Within r2SCAN, Mg3Ba2H10 (space group C2/m) is found to have a crystal density of 3.12 g/cm3, a formation energy with respect to competing phases of -2 meV/atom and an atomization energy per atom of 2.64 eV atom⁻¹.

Cr3Tl2Te6 (space group C2/m) was studied in r2SCAN+rVV10, where its crystal density equals 6.74 g/cm3, its formation energy with respect to competing phases equals 4 meV/atom, its atomization energy per atom equals 3.21 eV atom⁻¹ and its DOS at the Fermi level equals 0.20 per eV per atom.

Within r2SCAN+rVV10, Ga8BiAs7 (space group F-43m) is found to have a crystal density of 5.70 g/cm3, a formation energy with respect to competing phases of 37 meV/atom and an atomization energy per atom of 3.36 eV atom⁻¹.

Within r2SCAN+rVV10, stannite-type SnZnAg2S4 is found to have a crystal density of 4.86 g/cm3, a formation energy with respect to competing phases of 27 meV/atom and an atomization energy per atom of 3.44 eV atom⁻¹. As measured, SnZnAg2S4 (pirquitasite, I-4) has a density of 4.822 g/cm³ (calculated from X-ray cell, X-ray diffraction).

YLi2KI6 (space group R3) was studied in r2SCAN+rVV10, where its crystal density equals 4.08 g/cm3, its formation energy with respect to competing phases equals 34 meV/atom and its atomization energy per atom equals 3.23 eV atom⁻¹.

Within r2SCAN, LiH2PO4 (space group Pna21) is found to have a crystal density of 2.12 g/cm3, a formation energy with respect to competing phases of -17 meV/atom and an atomization energy per atom of 4.58 eV atom⁻¹. In experiments on LiH2PO4 (Pna21), the density is 2.03 g/cm³.

Within r2SCAN, Al3Mn (space group I4/mmm) is found to have a crystal density of 3.92 g/cm3, a formation energy with respect to competing phases of 4 meV/atom, an atomization energy per atom of 3.72 eV atom⁻¹ and a DOS at the Fermi level of 0.40 per eV per atom. In experiments on Al3Mn (phase not stated), the density is 3.896 g/cm³ (X-ray).

GaFeGe (space group Fddd) was studied in r2SCAN, where its crystal density equals 7.53 g/cm3, its formation energy with respect to competing phases equals 107 meV/atom, its atomization energy per atom equals 3.76 eV atom⁻¹ and its DOS at the Fermi level equals 0.47 per eV per atom.

Within r2SCAN, Ag2Ta (space group P6/mmm) is found to have a crystal density of 12.90 g/cm3, a formation energy with respect to competing phases of 369 meV/atom, an atomization energy per atom of 4.18 eV atom⁻¹ and a DOS at the Fermi level of 0.23 per eV per atom.

Within r2SCAN+rVV10, Ag3Sm2RbSe5 (space group Cmcm) is found to have a crystal density of 6.42 g/cm3 and a formation energy with respect to competing phases of -16 meV/atom.

Within r2SCAN, Co2Ni3Se8 (space group C2/m) is found to have a crystal density of 6.68 g/cm3, a formation energy with respect to competing phases of 27 meV/atom, an atomization energy per atom of 3.68 eV atom⁻¹ and a DOS at the Fermi level of 0.44 per eV per atom.

Within r2SCAN, Ni4Fe (space group I4/m) is found to have a crystal density of 8.95 g/cm3, a formation energy with respect to competing phases of 44 meV/atom, an atomization energy per atom of 4.72 eV atom⁻¹ and a DOS at the Fermi level of 1.01 per eV per atom. Experimentally, Fe0.2Ni0.8 (alloy, fcc, Fm-3m) has a density of 8.65 g/cm³ (298 K).